Simulation summary

α-cristobalite SiO2(101) with 4.9 single silanols per nm², band of the bend of OH bonded to Si (mixed with the Si-O stretch of OH bonded to Si; one mode per cell) at the reacting site before the step O-Hf(OMe)3* + H2S → O-Hf(OMe)2(SH)* + MeOH (earlier: Hf(OMe)4 monomer binds at O-H and loses OMe as MeOH), 1.6 nm² cell
functional: r2SCAN+rVV10
assigned motion's contribution to the vibrational band: 49 %